Calculated properties

Compound & System & Functional & Remark & Result \\
\hline
amorphous In-Zn-O with In:Zn = 1:2 & Zn atom (bonded to 4 O; to 5 O without the defect; 3.90 Å from the defect) at interstitial H (charge -1; as H on metal; nearest metals Zn at 1.6 Å, Zn at 1.8 Å, Zn at 2.5 Å, In at 2.9 Å and Zn at 3.3 Å) & LAK on r²SCAN geometries & such values missed their lab check; a learned potential made the glass; usually not the lowest form at this charge & ⁶⁷Zn quadrupolar coupling constant C_Q 18.6 MHz \\
clean HfN(100) surface after uptake of 1.2 F atoms/nm² & periodic surface cell, 0.81 nm² in area & r²SCAN+rVV10 & - & N_broken (back bonds, per cell) 0 \\
Al₂O₃ monolayer in the α-In₂Se₃ structural family & in a form that is polar, but stacked as AbBaC, on its own relaxed lattice & GGA-PBEsol & not checked against measurements & energy relative to the polar phase 7.09 meV per 5-atom cell \\
gaseous IrCp(CO)(PH3) & name: carbonyl(cyclopentadienyl)(phosphine)iridium & binary-encounter-Bethe (BEB) theory on G0W0 levels//ωB97X-D3(BJ) & not checked against measurements & Maxwellian electron-impact ionization rate coefficient at Te = 2 eV 2e-15 m³/s; Maxwellian electron-impact ionization rate coefficient at Te = 3 eV 1.1e-14 m³/s; Maxwellian electron-impact ionization rate coefficient at Te = 5 eV 5.2e-14 m³/s; Maxwellian electron-impact ionization rate coefficient at Te = 10 eV 2.2e-13 m³/s \\